DFT results

Ba3BiO (space group Pm-3m) / PBEsol / average DOS within approximately ±0.2 eV of the Fermi level 0.513 states/eV per atom / VRH shear modulus G 24.78 GPa / VRH Young's modulus 62.17 GPa / C11 77.57 GPa / C12 24.55 GPa / C44 23.69 GPa
CsCl-type RuSi / MS2 / average DOS within approximately ±0.2 eV of the Fermi level 0.116 states/eV per atom
Mn2Fe2PdCo (space group P2/m) / PBEsol (remark: doubtful) / average DOS within approximately ±0.2 eV of the Fermi level 1.256 states/eV per atom / spin polarisation near the Fermi level -8.81 % / VRH shear modulus G 135.4 GPa / VRH Young's modulus 312.7 GPa / max. atomic spin moment ms 1.283 Bohr magnetons / Poisson's ratio from the Hill-averaged bulk and shear moduli 0.155
In3GaP2Sb2 (space group R3m), +1.2% biaxial strain in the (0001) plane / SG4 / average DOS within approximately ±0.2 eV of the Fermi level 0.039 states/eV per atom / energy relative to the unstrained structure 2.726 meV atom⁻¹ / average in-plane stress (tensile positive) 1.304 GPa
Au4CuSi (space group Cmmm) / optB86b-vdW / average DOS within approximately ±0.2 eV of the Fermi level 0.307 states/eV per atom
Ti2Tl (space group I4/mmm) / r2SCAN / average DOS within approximately ±0.2 eV of the Fermi level 0.765 states/eV per atom / average Fermi velocity 3.008 10⁵ m/s
HfZr2Ni (space group P4/mmm) / HSE06 / average DOS within approximately ±0.2 eV of the Fermi level 0.772 states/eV per atom / average Fermi velocity 3.467 10⁵ m/s
Ca3Cd2As4 (space group C2/m), on the lattice of Ca3Cd2P4 / PBEsol / average DOS within approximately ±0.2 eV of the Fermi level 0.153 states/eV per atom